Calculated properties

## scandium(III) selenide (Sc₂Se₃) (space group Immm)
r²SCAN results
C44: 21.7 GPa
C55: 40.4 GPa
C66: 33.5 GPa